Relaxed structures from a DFT study of these cases:
- HfCl4 adsorbed on a full inhibitor layer of (dimethylamino)dimethyl(octyl)silane (bound by SiMe2(nOct)(NMe2) + H* → SiC10H23* + C2H7N; 2.8 per nm²) on amorphous SiO2 with 4.1 OH per nm²
- the reaction O-H* + HfCl4 → O-HfCl3* + HCl at a full inhibitor layer of (dimethylamino)dimethyl(octyl)silane (bound by SiMe2(nOct)(NMe2) + H* → SiC10H23* + C2H7N; 2.8 per nm²) on amorphous SiO2 with 4.1 OH per nm²
- the reaction O-[C10H23Si]* + HfCl4 → O-HfCl3* + [C10H23Si]Cl at a full inhibitor layer of (dimethylamino)dimethyl(octyl)silane (bound by SiMe2(nOct)(NMe2) + H* → SiC10H23* + C2H7N; 2.8 per nm²) on amorphous SiO2 with 4.1 OH per nm²
- HfCl4 adsorbed on a full inhibitor layer of (dimethylamino)dimethyl(octyl)silane (bound by SiMe2(nOct)(NMe2) + H* → SiC10H23* + C2H7N; 2.8 per nm²), less one molecule per cell, on amorphous SiO2 with 4.1 OH per nm²
- the reaction O-H* + HfCl4 → O-HfCl3* + HCl at a full inhibitor layer of (dimethylamino)dimethyl(octyl)silane (bound by SiMe2(nOct)(NMe2) + H* → SiC10H23* + C2H7N; 2.8 per nm²), less one molecule per cell, on amorphous SiO2 with 4.1 OH per nm²
- the reaction O-[C10H23Si]* + HfCl4 → O-HfCl3* + [C10H23Si]Cl at a full inhibitor layer of (dimethylamino)dimethyl(octyl)silane (bound by SiMe2(nOct)(NMe2) + H* → SiC10H23* + C2H7N; 2.8 per nm²), less one molecule per cell, on amorphous SiO2 with 4.1 OH per nm²

They can include metastable forms and reference structures, such as a clean host or a free molecule. Learned potentials proposed many of the starting structures, and made any amorphous part.

A slab (C30H78O60Si32), relaxed in r2SCAN+rVV10 with the first 34 atoms held:
200
Lattice="12.0481 0 0 -0.1842 12.0409 0 0 0 32.5" pbc="T T F"
H 6.495 8.504 6
H 1.397 2.37 6.221
H 5.891 4.253 6.189
H 11.44 11.547 6.236
O 0.269 11.591 6.618
O 0.771 2.226 6.933
O 8.161 3.645 7.092
H 10.633 4.226 7.212
Si 6.606 3.958 7.436
Si 6.571 8.685 7.449
Si 0.771 0.764 7.654
O 7.192 10.182 7.744
H 2.94 4.14 7.884
Si 9.444 3.98 8.027
O 5.941 2.668 8.148
O 7.549 7.546 8.092
O 5.076 8.57 8.086
O 2.237 0.405 8.21
O 6.488 5.182 8.481
O 9.145 0.083 8.704
O 11.695 0.874 8.784
O 9.067 5.368 8.81
O 3.884 10.753 8.875
O 9.703 2.679 8.951
Si 7.654 6.183 8.968
Si 7.948 10.878 9.001
Si 3.326 0.06 9.347
Si 10.2 1.178 9.301
Si 4.285 9.267 9.312
O 8.806 9.659 9.647
O 2.968 8.441 9.835
O 6.863 11.426 10.101
O 5.329 9.28 10.562
O 2.308 11.819 10.685
Si 3.012 4.298 9.331
O 3.028 5.894 9.463
O 4.472 1.161 9.659
Si 5.363 2.514 9.663
O 4.376 3.74 9.99
O 1.796 3.612 10.158
O 7.312 6.457 10.521
Si 2.857 7.022 10.574
O 6.54 2.629 10.78
O 10.359 1.103 10.905
Si 9.186 9.47 11.216
O 1.412 6.784 11.276
O 10.676 10.001 11.458
O 11.735 3.28 11.581
O 4.131 7.039 11.591
Si 1.302 3.32 11.676
O 9.004 7.962 11.749
Si 7.1 11.5 11.706
O 9.048 3.17 11.774
Si 10.459 2.358 11.942
Si 4.973 8.404 11.919
O 7.964 0.87 12.025
Si 7.607 2.442 11.988
Si 7.663 7.07 11.967
Si 2.006 0.298 12.132
O 8.158 10.353 12.105
O 1.972 1.931 12.215
O 0.316 11.83 12.33
O 6.411 7.966 12.514
O 1.712 4.579 12.653
Si 1.182 6.122 12.743
O 5.859 11.353 12.734
Si 11.419 10.61 12.754
O 3.993 9.277 12.86
O 7.95 5.925 13.054
O 11.718 6.146 13.338
O 0.269 9.373 13.29
O 2.738 11.628 13.267
O 10.755 1.804 13.427
O 7.06 2.786 13.473
O 1.951 7.189 13.719
O 10.332 11.222 13.804
Si 3.375 10.298 13.955
Si 1.159 8.496 14.317
H 7.91 10.272 14.332
Si 5.944 11.335 14.392
Si 10.257 0.671 14.465
O 9.347 4.243 14.496
Si 8.592 5.683 14.517
O 8.7 0.981 14.744
H 4.609 6.419 14.735
Si 7.362 1.907 14.832
O 9.689 6.854 14.846
Si 11.276 6.549 14.871
H 5.471 7.961 14.894
O 2.284 9.507 14.875
O 7.128 10.35 14.89
O 4.553 10.737 14.949
O 6.19 0.797 14.955
H 10.067 4.129 15.128
C 5.014 7.139 15.45
O 0.085 7.858 15.357
H 2.17 4.054 15.648
O 7.465 5.661 15.661
O 11.069 0.74 15.846
O 11.576 5.337 15.888
H 10.574 9.666 15.892
H 7.414 3.777 16.046
H 4.182 7.562 16.02
H 2.719 5.663 16.12
O 7.318 2.82 16.15
C 2.241 4.752 16.486
Si 6.292 6.415 16.583
H 1.238 11.052 16.646
H 9.11 10.25 16.691
C 10.194 10.137 16.796
H 7.223 8.654 16.968
H 5.241 4.229 17.102
H 2.904 4.306 17.23
Si 0.554 5.074 17.19
Si 11.005 11.768 17.172
H 11.854 2.743 17.313
H 1.392 0.583 17.4
C 0.789 11.612 17.475
C 7.016 7.789 17.609
H 10.375 9.444 17.623
C 5.638 5.065 17.679
H 9.123 7.388 17.809
H 0.787 7.458 17.777
C 11.938 3.562 18.031
H 9.283 0.784 18.331
H 6.419 4.669 18.332
H 4.839 5.455 18.311
C 0.401 6.575 18.299
H 6.193 8.107 18.269
H 3.211 10.393 18.254
H 11.366 6.736 18.379
H 10.946 3.743 18.453
C 8.245 7.462 18.462
C 10.292 0.477 18.623
H 3.258 0.013 18.78
H 0.544 3.23 18.842
C 1.216 10.994 18.808
H 8.138 6.48 18.942
H 0.86 9.957 18.882
C 2.729 11.036 19.001
H 10.8 1.341 19.05
H 2.961 5.788 19.141
H 8.479 9.507 19.092
H 2.823 7.535 19.2
H 10.005 11.764 19.41
C 8.488 8.508 19.545
H 10.634 8.449 19.634
H 0.738 11.536 19.635
C 1.007 6.501 19.705
C 2.527 6.612 19.719
H 5.252 10.203 19.925
H 0.705 5.572 20.204
H 7.639 8.486 20.238
H 4.945 11.894 20.249
H 0.598 7.313 20.317
C 9.786 8.317 20.318
C 3.198 10.663 20.401
H 5.119 6.122 20.49
H 2.937 9.62 20.625
C 4.695 10.881 20.586
H 9.854 7.283 20.683
H 4.842 7.834 20.748
C 3.116 6.606 21.124
H 9.739 10.3 21.129
H 2.655 11.275 21.133
C 4.622 6.838 21.155
H 0.033 9.455 21.378
C 9.941 9.284 21.485
H 7.239 10.39 21.509
H 2.884 5.649 21.608
H 2.62 7.377 21.728
H 7.025 0.017 21.844
H 7.236 6.429 21.845
C 5.179 10.709 22.019
C 11.318 9.23 22.135
H 0.107 11.886 22.136
H 9.174 9.073 22.241
C 6.659 11.031 22.181
H 6.854 8.079 22.285
H 4.987 9.682 22.356
C 5.224 6.714 22.549
H 11.513 8.205 22.472
H 10.435 11.926 22.514
C 6.711 7.038 22.592
H 4.592 11.358 22.68
H 5.061 5.695 22.923
C 11.417 11.659 22.91
H 4.69 7.378 23.241
C 11.49 10.19 23.31
C 7.156 10.862 23.609
H 8.218 11.101 23.698
H 11.8 0.272 23.761
H 0.407 9.997 23.788
C 7.334 6.819 23.963
H 8.391 7.096 23.974
H 7.02 9.834 23.954
H 10.726 9.975 24.066
H 7.261 5.772 24.264
H 6.609 11.513 24.295
H 6.826 7.416 24.724

A slab (C30H78O60Si32), relaxed in r2SCAN+rVV10 with the first 34 atoms held:
200
Lattice="12.0481 0 0 -0.1842 12.0409 0 0 0 32.5" pbc="T T F"
H 6.495 8.504 6
H 1.397 2.37 6.221
H 5.891 4.253 6.189
H 11.44 11.547 6.236
O 0.269 11.591 6.618
O 0.771 2.226 6.933
O 8.161 3.645 7.092
H 10.633 4.226 7.212
Si 6.606 3.958 7.436
Si 6.571 8.685 7.449
Si 0.771 0.764 7.654
O 7.192 10.182 7.744
H 2.94 4.14 7.884
Si 9.444 3.98 8.027
O 5.941 2.668 8.148
O 7.549 7.546 8.092
O 5.076 8.57 8.086
O 2.237 0.405 8.21
O 6.488 5.182 8.481
O 9.145 0.083 8.704
O 11.695 0.874 8.784
O 9.067 5.368 8.81
O 3.884 10.753 8.875
O 9.703 2.679 8.951
Si 7.654 6.183 8.968
Si 7.948 10.878 9.001
Si 3.326 0.06 9.347
Si 10.2 1.178 9.301
Si 4.285 9.267 9.312
O 8.806 9.659 9.647
O 2.968 8.441 9.835
O 6.863 11.426 10.101
O 5.329 9.28 10.562
O 2.308 11.819 10.685
Si 3.012 4.298 9.33
O 3.035 5.894 9.452
O 4.475 1.16 9.662
Si 5.365 2.513 9.669
O 4.376 3.738 9.992
O 1.793 3.619 10.158
O 7.306 6.439 10.528
Si 2.862 7.018 10.567
O 6.527 2.63 10.813
O 10.322 1.086 10.906
Si 9.202 9.462 11.208
O 1.417 6.785 11.261
O 10.695 9.984 11.445
O 11.72 3.249 11.556
O 4.141 7.028 11.579
Si 1.285 3.319 11.671
O 9.004 7.951 11.719
Si 7.106 11.462 11.713
O 9.039 3.155 11.817
Si 10.451 2.333 11.944
Si 4.964 8.403 11.911
Si 7.596 2.428 12.017
Si 7.656 7.08 11.965
Si 1.989 0.303 12.122
O 7.914 0.85 12.075
O 8.191 10.351 12.092
O 1.967 1.935 12.211
O 0.297 11.841 12.3
O 6.406 7.994 12.511
O 1.658 4.58 12.652
Si 1.144 6.129 12.722
Si 11.434 10.596 12.74
O 5.87 11.247 12.743
O 3.956 9.255 12.844
O 7.939 5.992 13.114
O 0.319 9.375 13.245
O 11.662 6.215 13.255
O 2.708 11.622 13.263
O 10.741 1.791 13.43
O 7.097 2.761 13.535
O 1.933 7.157 13.722
O 10.375 11.201 13.818
Si 3.333 10.282 13.932
Si 1.146 8.476 14.308
Si 5.939 11.219 14.394
Si 10.299 0.64 14.477
Si 8.288 6.207 14.696
O 8.753 0.981 14.819
Si 7.368 1.797 14.827
Si 11.224 6.582 14.804
O 9.683 7.034 14.796
O 6.213 0.687 14.947
H 7.177 9.385 14.852
O 2.276 9.477 14.873
O 4.512 10.704 14.927
O 7.153 10.342 14.982
H 4.246 5.758 15.198
O 0.051 7.875 15.332
O 8.583 4.822 15.444
O 7.119 7.098 15.38
H 5.434 4.521 15.614
O 11.566 5.328 15.725
O 11.149 0.736 15.83
H 7.92 4.216 15.81
C 4.892 5.388 16
H 10.433 9.716 16.134
O 7.231 2.73 16.166
H 2.031 3.621 16.213
H 4.315 8.48 16.164
H 0.605 2.58 16.287
Si 6.028 6.744 16.594
H 1.21 10.716 16.656
H 6.597 2.433 16.821
C 1.175 3.337 16.831
H 4.244 5.043 16.812
H 1.625 0.382 16.921
C 5.043 8.27 16.948
C 10.161 10.285 17.024
H 9.089 10.497 16.964
H 5.664 9.159 17.07
Si 0.106 4.817 17.181
Si 11.157 11.846 17.2
H 2.033 6.29 17.295
C 0.943 11.536 17.332
H 1.558 2.877 17.746
H 8.888 7.199 17.731
H 10.088 3.616 17.766
C 1.15 6.173 17.94
H 0.633 7.138 17.898
H 4.483 8.123 17.875
H 10.325 9.636 17.888
H 7.412 5.26 18.045
C 6.982 6.265 18.132
H 3.246 10.151 18.083
H 3.47 11.88 18.124
C 10.679 4.406 18.234
H 10.039 5.287 18.317
H 7.714 8.296 18.406
H 9.683 1.096 18.502
C 8.09 7.267 18.482
C 10.716 0.777 18.662
C 3.022 11.044 18.678
C 1.512 11.249 18.724
H 11.317 1.668 18.85
H 6.258 6.215 18.955
H 10.951 4.087 19.243
H 3.681 6.322 19.158
H 1.034 10.361 19.16
H 5.605 11.443 19.186
H 1.464 0.04 19.401
C 1.601 5.879 19.377
H 10.693 7.636 19.379
H 1.818 4.81 19.508
H 2.701 7.726 19.529
H 5.399 9.739 19.514
H 10.738 0.159 19.564
C 2.843 6.666 19.779
C 8.681 7.068 19.875
H 9.688 8.967 19.918
C 5.202 10.737 19.925
H 8.924 6.009 20.026
C 3.696 10.946 20.04
H 0.78 6.1 20.07
C 9.925 7.914 20.114
H 7.854 11.22 20.261
H 7.919 7.309 20.626
H 3.251 10.129 20.624
H 3.498 11.865 20.606
H 7.573 9.568 20.765
H 4.79 8.009 21.049
H 0.456 8.326 20.956
H 5.354 6.351 21.055
C 7.451 10.611 21.079
C 3.225 6.541 21.249
C 5.963 10.904 21.232
C 4.639 7.034 21.531
C 10.504 7.795 21.517
H 11.528 9.689 21.461
H 3.14 5.494 21.565
H 5.827 11.927 21.604
H 10.741 6.745 21.73
C 11.76 8.642 21.698
H 2.508 7.102 21.86
H 5.536 10.244 21.998
H 9.737 8.09 22.243
H 9.314 10.644 22.201
C 8.255 10.864 22.347
H 6.757 8.294 22.64
H 8.171 11.907 22.662
H 7.044 6.589 22.903
C 4.975 7.156 23.011
C 0.328 8.571 23.093
H 1.302 9.072 23.077
H 7.901 10.241 23.173
C 6.452 7.441 23.257
H 0.529 7.523 23.344
H 4.692 6.232 23.532
H 4.367 7.954 23.456
H 11.305 10.25 23.95
C 11.51 9.201 24.178
H 10.549 8.692 24.274
C 6.778 7.725 24.716
H 7.845 7.905 24.862
H 6.24 8.607 25.072
H -0.046 9.161 25.151
H 6.492 6.885 25.354

A slab (C30H78O60Si32), relaxed in r2SCAN+rVV10 with the first 34 atoms held:
200
Lattice="12.0481 0 0 -0.1842 12.0409 0 0 0 32.5" pbc="T T F"
H 6.495 8.504 6
H 1.397 2.37 6.221
H 5.891 4.253 6.189
H 11.44 11.547 6.236
O 0.269 11.591 6.618
O 0.771 2.226 6.933
O 8.161 3.645 7.092
H 10.633 4.226 7.212
Si 6.606 3.958 7.436
Si 6.571 8.685 7.449
Si 0.771 0.764 7.654
O 7.192 10.182 7.744
H 2.94 4.14 7.884
Si 9.444 3.98 8.027
O 5.941 2.668 8.148
O 7.549 7.546 8.092
O 5.076 8.57 8.086
O 2.237 0.405 8.21
O 6.488 5.182 8.481
O 9.145 0.083 8.704
O 11.695 0.874 8.784
O 9.067 5.368 8.81
O 3.884 10.753 8.875
O 9.703 2.679 8.951
Si 7.654 6.183 8.968
Si 7.948 10.878 9.001
Si 3.326 0.06 9.347
Si 10.2 1.178 9.301
Si 4.285 9.267 9.312
O 8.806 9.659 9.647
O 2.968 8.441 9.835
O 6.863 11.426 10.101
O 5.329 9.28 10.562
O 2.308 11.819 10.685
Si 3.017 4.299 9.333
O 3.038 5.895 9.47
O 4.475 1.16 9.66
Si 5.367 2.511 9.668
O 4.38 3.737 9.993
O 1.798 3.625 10.166
O 7.298 6.466 10.513
Si 2.862 7.025 10.578
O 6.538 2.624 10.799
O 10.348 1.09 10.903
Si 9.178 9.465 11.216
O 1.418 6.801 11.28
O 10.669 9.995 11.442
O 11.727 3.265 11.566
O 4.13 7.044 11.603
Si 1.292 3.324 11.678
Si 7.096 11.497 11.707
O 9.052 3.162 11.792
O 8.996 7.958 11.751
Si 10.459 2.34 11.94
Si 4.975 8.409 11.925
O 7.969 0.86 12.033
Si 7.612 2.432 12.004
Si 7.657 7.061 11.964
Si 1.994 0.306 12.125
O 8.149 10.344 12.107
O 1.973 1.939 12.215
O 0.294 11.856 12.296
O 6.407 7.954 12.526
O 1.66 4.588 12.664
Si 1.141 6.134 12.734
Si 11.433 10.608 12.721
O 5.849 11.364 12.73
O 3.992 9.281 12.867
O 7.955 5.884 13.012
O 0.335 9.391 13.206
O 11.648 6.21 13.256
O 2.706 11.623 13.266
O 10.763 1.79 13.425
O 7.092 2.763 13.503
O 1.901 7.163 13.758
O 10.356 11.187 13.801
Si 3.354 10.301 13.958
H 4.85 4.558 14.327
Si 1.133 8.509 14.303
H 7.878 10.231 14.327
Si 5.928 11.333 14.388
Si 10.301 0.638 14.462
Si 8.498 5.679 14.525
O 9.231 4.223 14.665
O 8.747 0.951 14.771
Si 11.218 6.594 14.798
O 9.621 6.829 14.842
H 4.783 7.631 14.764
Si 7.404 1.872 14.853
O 2.27 9.497 14.877
O 7.099 10.337 14.884
O 4.523 10.774 14.944
O 6.214 0.785 14.975
H 10.127 4.225 15.032
O -0.034 7.939 15.286
C 4.649 4.628 15.401
H 3.607 4.943 15.511
O 7.304 5.735 15.574
O 11.618 5.345 15.735
O 11.171 0.69 15.809
H 4.76 3.631 15.831
C 5.133 7.593 15.798
H 5.891 8.367 15.925
H 7.813 3.601 16.142
O 7.34 2.763 16.195
Si 5.763 5.891 16.189
H 9.946 9.734 16.314
H 2.153 0.356 16.437
H 2.037 3.634 16.403
H 4.278 7.848 16.432
H 0.595 2.671 16.713
H 0.797 10.245 16.789
H 8.698 10.84 16.9
H 1.992 6.654 16.996
C 1.203 3.495 17.094
C 9.704 10.461 17.094
H 4.654 0.9 17.222
Si 10.979 11.814 17.21
Si 0.19 5.035 17.261
C 1.966 0.02 17.465
H 3.46 10.691 17.503
C 0.618 11.069 17.487
H 0.599 7.405 17.736
C 1.223 6.503 17.768
H 1.681 0.92 18.019
H 10.142 3.955 17.981
C 5.983 5.671 18.029
H 9.673 9.918 18.045
H 1.622 3.189 18.056
H 7.805 6.828 18.096
C 3.072 11.536 18.084
C 4.311 0.588 18.216
H 6.43 4.687 18.219
H 9.759 1.428 18.354
C 10.76 4.774 18.363
H 10.138 5.671 18.411
H 6.815 1.818 18.507
H 5.001 5.655 18.521
H 6.37 7.752 18.476
H 0.567 10.601 18.48
C 10.718 0.952 18.578
C 6.852 6.779 18.636
H 5.915 11.468 18.583
H 3.834 1.471 18.664
H 11.461 1.742 18.707
H 3.555 7.703 18.709
C 5.504 0.204 19.082
C 1.895 6.408 19.141
H 2.839 11.145 19.084
H 2.524 5.511 19.199
H 9.476 7.844 19.287
H 2.134 8.538 19.294
C 6.388 1.398 19.425
H 11.045 4.513 19.386
C 2.743 7.638 19.445
H 10.609 0.434 19.534
H 11.76 8.909 19.633
H 5.757 2.189 19.853
H 1.131 6.294 19.92
H 8.172 0.327 19.97
H 8.703 2.825 19.951
H 4.954 11.795 20.014
C 7.111 6.604 20.13
H 7.645 5.66 20.299
H 5.015 8.888 20.322
C 7.502 1.074 20.411
C 9.365 7.804 20.377
H 7.417 8.706 20.468
H 6.146 6.503 20.637
H 9.67 9.924 20.607
H 9.848 6.873 20.699
C 11.597 8.964 20.717
C 8.292 2.31 20.823
C 3.334 7.655 20.847
C 7.891 7.758 20.755
H 3.647 9.78 20.94
H -0.086 11.099 20.87
H 3.905 6.734 21.015
C 10.1 8.989 20.991
H -0.029 8.041 21.129
C 4.23 8.863 21.088
H 1.359 10.112 21.091
H 7.07 0.604 21.302
H 7.647 3.021 21.348
C 0.287 10.163 21.294
H 9.124 2.062 21.485
H 2.523 7.648 21.587
H 7.817 7.702 21.847
H 6.438 10.245 21.894
H 9.929 9.003 22.075
H 0.156 10.217 22.377
C 4.871 8.893 22.467
H 5.499 8.003 22.595
H 5.063 11.025 22.641
C 5.71 10.142 22.705
H 4.091 8.826 23.237
C 6.436 10.128 24.042
H 7.12 9.278 24.104
H 7.02 11.038 24.193
H 5.73 10.043 24.873

A slab (C30H78O60Si32), relaxed in r2SCAN+rVV10 with the first 34 atoms held:
200
Lattice="12.0481 0 0 -0.1842 12.0409 0 0 0 32.5" pbc="T T F"
H 6.495 8.504 6
H 1.397 2.37 6.221
H 5.891 4.253 6.189
H 11.44 11.547 6.236
O 0.269 11.591 6.618
O 0.771 2.226 6.933
O 8.161 3.645 7.092
H 10.633 4.226 7.212
Si 6.606 3.958 7.436
Si 6.571 8.685 7.449
Si 0.771 0.764 7.654
O 7.192 10.182 7.744
H 2.94 4.14 7.884
Si 9.444 3.98 8.027
O 5.941 2.668 8.148
O 7.549 7.546 8.092
O 5.076 8.57 8.086
O 2.237 0.405 8.21
O 6.488 5.182 8.481
O 9.145 0.083 8.704
O 11.695 0.874 8.784
O 9.067 5.368 8.81
O 3.884 10.753 8.875
O 9.703 2.679 8.951
Si 7.654 6.183 8.968
Si 7.948 10.878 9.001
Si 3.326 0.06 9.347
Si 10.2 1.178 9.301
Si 4.285 9.267 9.312
O 8.806 9.659 9.647
O 2.968 8.441 9.835
O 6.863 11.426 10.101
O 5.329 9.28 10.562
O 2.308 11.819 10.685
Si 3.013 4.3 9.331
O 3.023 5.896 9.467
O 4.47 1.163 9.659
Si 5.362 2.514 9.665
O 4.378 3.743 9.989
O 1.798 3.616 10.16
O 7.311 6.458 10.519
Si 2.854 7.024 10.578
O 6.528 2.622 10.795
O 10.348 1.098 10.902
Si 9.182 9.472 11.219
O 1.409 6.794 11.282
O 10.666 10.012 11.475
O 11.724 3.28 11.552
O 4.128 7.039 11.595
Si 1.289 3.321 11.672
O 9.004 7.962 11.749
Si 7.097 11.499 11.708
O 9.036 3.174 11.758
Si 10.447 2.363 11.922
Si 4.974 8.403 11.918
O 7.965 0.866 12.035
Si 7.604 2.438 11.997
Si 7.664 7.069 11.965
Si 2 0.302 12.129
O 8.155 10.352 12.109
O 1.967 1.936 12.214
O 0.304 11.848 12.319
O 6.412 7.964 12.512
O 1.673 4.58 12.66
Si 1.151 6.125 12.74
O 5.858 11.355 12.738
Si 11.425 10.62 12.761
O 3.992 9.28 12.853
O 7.95 5.917 13.045
O 11.676 6.178 13.312
O 0.304 9.39 13.261
O 2.723 11.623 13.267
O 10.744 1.816 13.403
O 7.082 2.776 13.493
O 1.92 7.167 13.742
O 10.369 11.226 13.851
Si 3.372 10.296 13.95
Si 1.148 8.498 14.313
H 7.93 10.29 14.385
Si 5.946 11.328 14.396
Si 10.295 0.695 14.472
O 9.335 4.229 14.507
Si 8.566 5.662 14.516
H 4.588 6.572 14.657
O 8.739 0.98 14.788
Si 7.391 1.897 14.853
Si 11.25 6.574 14.853
O 9.655 6.835 14.871
H 5.536 8.054 14.908
O 2.295 9.483 14.87
O 7.116 10.329 14.899
O 4.546 10.746 14.944
O 6.218 0.786 14.967
H 10.095 4.147 15.097
O 0.026 7.905 15.332
C 5.023 7.233 15.411
O 7.405 5.619 15.628
O 11.177 0.855 15.799
O 11.612 5.357 15.842
H 2.223 3.849 16.039
H 4.203 7.671 15.988
H 7.405 3.769 16.055
O 7.33 2.811 16.171
H 10.693 9.826 16.214
H 0.876 2.755 16.35
H 1.47 10.95 16.422
H 1.828 0.64 16.542
Si 6.218 6.373 16.534
C 1.484 3.551 16.788
H 4.957 4.263 16.843
H 2.142 6.685 17.041
H 7.246 8.527 17.068
C 10.512 10.399 17.124
C 1.235 11.805 17.061
Si 11.432 12.018 17.143
Si 0.393 4.983 17.243
H 9.433 10.563 17.21
C 5.396 5.015 17.502
H 3.987 0.36 17.628
H 2.02 3.136 17.645
H 9.086 7.025 17.677
C 7.02 7.628 17.654
H 3.75 10.658 17.745
C 1.39 6.462 17.811
H 0.749 7.35 17.867
H 10.821 9.775 17.969
H 10.463 3.775 18.094
H 4.593 5.439 18.11
H 6.086 4.496 18.171
C 3.466 11.578 18.271
C 8.275 7.171 18.401
H 6.252 7.936 18.379
C 1.948 11.647 18.406
H 10.089 1.311 18.542
C 11.14 4.534 18.492
C 11.116 0.953 18.645
H 3.683 7.613 18.716
H 6.197 0.4 18.784
H 11.762 1.816 18.806
H 10.545 5.41 18.751
H 8.112 6.194 18.877
H 1.586 10.748 18.924
H 8.788 9.164 18.985
H 1.876 0.448 19.062
H 2.654 5.288 19.121
H 6.047 10.715 19.089
C 2.088 6.228 19.155
H 11.571 4.141 19.416
H 10.809 7.679 19.368
H 11.162 0.33 19.543
C 8.716 8.179 19.456
C 5.702 11.672 19.502
C 3.041 7.349 19.567
C 4.183 11.666 19.611
H 2.467 8.256 19.798
H 1.338 6.092 19.944
H 4.044 0.541 20.123
H 8.42 0.627 20.059
C 10.038 7.847 20.133
H 7.93 8.264 20.216
H 3.869 10.835 20.255
H 8.23 10.943 20.344
H 5.318 8.566 20.435
H 4.533 6.1 20.46
H 10.705 9.852 20.507
H 9.947 6.899 20.68
C 3.913 6.957 20.754
C 6.383 11.923 20.842
C 7.904 11.901 20.766
C 10.517 8.938 21.083
H 6.24 0.852 21.236
H 0.507 8.248 21.164
C 4.82 8.066 21.276
H 1.706 10.475 21.438
H 0.154 11.306 21.405
H 3.276 6.597 21.572
H 6.042 11.174 21.567
H 6.515 6.826 21.714
H 4.214 8.838 21.767
H 9.716 9.188 21.789
C 11.763 8.539 21.866
H 9.85 0.062 22.029
C 8.761 0.081 22.113
H 7.184 9.236 22.066
C 0.87 10.806 22.06
C 5.874 7.542 22.245
H 8.477 1.046 22.539
H 11.53 7.643 22.452
C 0.245 9.628 22.797
H 8.285 11.349 22.829
H 1.254 11.555 22.756
C 6.745 8.626 22.864
H 5.384 6.97 23.043
H 8.516 7.412 23.157
H 11.476 9.981 23.436
H 0.991 9.192 23.469
H 6.117 9.306 23.451
C 7.855 8.059 23.739
H 8.467 8.849 24.179
H 7.445 7.461 24.556
